Computed values

MgScAu2Si2(11-20) surface in P-6m2, 6.3 Å thin film | r2SCAN+SOC | surface energy: 1.39 J/m2
YPd6Zn5 in Cmmm, (010) surface, 6.2 Å film | r2SCAN | mean distance to the nearest neighbour: 2.669 Å | distance between the film's outermost nuclei: 4.516 Å | shortest distance between two atoms: 2.615 Å
ZrSnS2Se2 in Pmn21, two-dimensional structure, 2L | PBEsol (remark: doubtful: the gap is so narrow that the bands may be crossed or inverted) | calculated smallest direct gap: 0.799 eV
YPd2Au8, (100)-oriented slab, thickness ≈ 7 Å, indices referred to the ordered cell, Ag substituted for the outermost Au | MVS (remark: doubtful) | density of states within about 0.2 eV of the Fermi level: 0.383 states/eV per atom
Ti4AuSbN2 in P-6m2, Sn substituting for Sb, 1 in 4 | r2SCAN+SOC | substitution energy: -0.24 eV
Hf2Ta3V2C7 in R3m, P incorporated on the C sublattice (site 3 of 7), x_P = 4.76% | HSE06 | density of states within about 0.4 eV of the Fermi level: 0.238 states/eV per atom
Mo2Ru4CuAl in R-3m, (11-20) surface, 10.6 Å film | HSE06 | density of states within about 0.2 eV of the Fermi level: 0.379 states/eV per atom
Ag2InBSe4 in I-4 | SCAN+rVV10 | volume: 23.0 Å³/atom
Rb2CuTaS4 in Fddd, neutral vacant S site, vs. pure elements, 32 atoms/cell | PBEsol | formation energy: 3.57 eV
cobalt pyroborate in P-1, Cr incorporated on the Co sublattice (site 2 of 2), site fraction 1/8 | HSE06 | lattice constant a: 3.192 Å | lattice constant b: 6.146 Å | lattice constant c: 9.212 Å | mean distance from the doped site to its 6 nearest neighbours: 1.993 Å | change in volume per atom: -0.238 %
Pd5Au6 in C2/m, Cd incorporated on the Pd sublattice (next to 6 Au and 6 Pd), site fraction 1/15 | r2SCAN | density of states within about 0.4 eV of the Fermi level: 0.581 states/eV per atom
Ti4NiAl7 in Immm, neutral B interstitial, 36-atom cell | HSE06 | density of states within about 0.4 eV of the Fermi level: 0.356 states/eV per atom